Compound & System & Method & Remark & Result \\
\hline
α-cristobalite SiO₂(101) with a single-silanol density of 4.9 nm⁻² & band of the torsion of CH3 bonded to N (mixed with the skeletal bend at Hf bonded to three N and O; rock of CH3 bonded to N; 2 modes per cell) at the reacting site after the step Zn-O-H* + Hf(NMe2)4 → Zn-O-Hf(NMe2)3* + HNMe2 (earlier: ZnMe2 binds at O-H and loses Me as CH4, then H2O replaces the grafted group's Me with OH, releasing CH4), slab model with a cell area of 1.6 nm² & DFT (PBEsol) & such values missed their lab check in r2SCAN+rVV10; the product may have lower forms & intensity-weighted average harmonic wavenumber 299 cm^-1 \\
SnF₄ (001) surface & reaction SnBr* + 3 F* → Sn vacancy + SnF3Br(g) at a top Sn atom (originally bonded to 6 F), in-plane supercell area: 1.65 nm2 & HSE06-D3(BJ)//r²SCAN+rVV10 & not checked against measurements & ΔE_des of the etch product 3.99 eV \\